When In2Te (space group P4/nmm) (wavelength: 800, thickness: 10) is calculated with PBEsol, from the optical spectrum, the plasma frequency of the Drude term is 3.92 eV.